Computed values

When substitutional indium on the aluminum site (In_Al) in AlAs (zero net charge) is calculated with PBEsol (partly with r²SCAN force constants) + T-matrix and Boltzmann transport (remark: the same calculation in r2SCAN missed its lab check), the κph (T = 300 K, n_def = 1 × 10¹⁷ cm⁻³) is 70.3 W m-1 K-1, the lattice component of the thermal conductivity at 300 K with 1 × 10¹⁸ defects per cm³ is 68.2 W m-1 K-1, the lattice thermal conductivity at 300 K for a defect concentration of 1 × 10¹⁹ cm⁻³ is 57.0 W m-1 K-1, the κ_latt(300 K) at a defect concentration of 1×10²⁰ cm⁻³ is 32.8 W m-1 K-1 and the lattice thermal conductivity at 300 K for a defect concentration of 1 × 10²¹ cm⁻³ is 13.0 W m-1 K-1.
When substitutional cobalt on the carbon site (Co_C) in 3C-CSi (charge state +1, Co relaxed off-center, resembling an interstitial–vacancy pair, free-carrier scattering neglected) is calculated with r²SCAN + T-matrix and Boltzmann transport (remark: this method missed its lab check on dopants that give free carriers; the defect's scattering is probably a little low; may not be converged in the phonon mesh), the κph (T = 300 K, n_def = 1 × 10¹⁷ cm⁻³) is 502 W m-1 K-1, the lattice component of the thermal conductivity at 300 K with 1 × 10¹⁸ defects per cm³ is 482 W m-1 K-1, the lattice thermal conductivity at 300 K for a defect concentration of 1 × 10¹⁹ cm⁻³ is 372 W m-1 K-1 and the κ_latt(300 K) at a defect concentration of 1×10²⁰ cm⁻³ is 167 W m-1 K-1.
We ran HSE06 (partly with r²SCAN force constants) + T-matrix and Boltzmann transport on Li on Zn's site in wurtzite ZnO (P63mc) (charge -1, no free-carrier scattering, 1e20 defects/cm³) (remark: the same calculation in r2SCAN missed its lab check on dopants that give free carriers; the defect's scattering is probably a little low) and found that its in-plane (⊥ c) lattice thermal conductivity at 300 K is 43.8 W m-1 K-1 and its phonon thermal conductivity parallel to the c-axis at T = 300 K is 45.1 W m-1 K-1.
When substitutional germanium on the arsenic site (Ge_As) in AsIn (defects of charge -1, ignoring scattering from mobile carriers) is calculated with HSE06 (partly with r²SCAN force constants) + T-matrix and Boltzmann transport (remark: the same calculation in r2SCAN missed its lab check on dopants that give free carriers; the defect's scattering is probably a little low; the change in the bonds probably reaches beyond the atoms calculated), the κph (T = 300 K, n_def = 1 × 10¹⁷ cm⁻³) is 27.3 W m-1 K-1, the lattice component of the thermal conductivity at 300 K with 1 × 10¹⁸ defects per cm³ is 27.2 W m-1 K-1, the lattice thermal conductivity at 300 K for a defect concentration of 1 × 10¹⁹ cm⁻³ is 26.9 W m-1 K-1, the κ_latt(300 K) at a defect concentration of 1×10²⁰ cm⁻³ is 24.5 W m-1 K-1 and the lattice thermal conductivity at 300 K for a defect concentration of 1 × 10²¹ cm⁻³ is 17.1 W m-1 K-1.
We ran HSE06 (partly with r²SCAN force constants) + T-matrix and Boltzmann transport on substitutional hafnium on the germanium site (Hf_Ge) in rutile GeO2 (P4_2/mnm, No. 136) (direction-averaged value for charge-neutral defects) (remark: the same calculation in r2SCAN missed its lab check) and found that its κph (T = 300 K, n_def = 1 × 10¹⁷ cm⁻³) is 52.4 W m-1 K-1, its lattice component of the thermal conductivity at 300 K with 1 × 10¹⁸ defects per cm³ is 52.0 W m-1 K-1, its lattice thermal conductivity at 300 K for a defect concentration of 1 × 10¹⁹ cm⁻³ is 49.4 W m-1 K-1, its κ_latt(300 K) at a defect concentration of 1×10²⁰ cm⁻³ is 37.5 W m-1 K-1 and its lattice thermal conductivity at 300 K for a defect concentration of 1 × 10²¹ cm⁻³ is 17.6 W m-1 K-1.
When a silicon interstitial defect (Si_i) in AsGa (defects of charge +2, ignoring scattering from mobile carriers) is calculated with r²SCAN + T-matrix and Boltzmann transport (remark: this method missed its lab check on dopants that give free carriers; the defect's scattering is probably a little low), the κph (T = 300 K, n_def = 1 × 10¹⁷ cm⁻³) is 42.5 W m-1 K-1, the lattice component of the thermal conductivity at 300 K with 1 × 10¹⁸ defects per cm³ is 42.1 W m-1 K-1, the lattice thermal conductivity at 300 K for a defect concentration of 1 × 10¹⁹ cm⁻³ is 39.1 W m-1 K-1, the κ_latt(300 K) at a defect concentration of 1×10²⁰ cm⁻³ is 27.5 W m-1 K-1 and the lattice thermal conductivity at 300 K for a defect concentration of 1 × 10²¹ cm⁻³ is 14.0 W m-1 K-1.
We ran PBEsol (partly with r²SCAN force constants) + T-matrix and Boltzmann transport on substitutional cobalt on the magnesium site (Co_Mg) in MgO (defect charge +1, concentration 1e20 cm⁻³, carrier-phonon scattering not included) (remark: the same calculation in r2SCAN missed its lab check on dopants that give free carriers) and found that its lattice thermal conductivity at 300 K with defect scattering from the mass difference only is 46.8 W m-1 K-1.
We ran PBEsol (partly with r²SCAN force constants) + T-matrix and Boltzmann transport on interstitial Ta in cubic BAs (F-43m) (charge +1, no free-carrier scattering, 1e20 defects/cm³) (remark: the same calculation in r2SCAN missed its lab check on dopants that give free carriers; from a small supercell, whose images affect the defect strongly) and found that its κ_lat at 300 K with defect-induced IFC changes alone (defect mass set to zero) is 81.9 W m-1 K-1.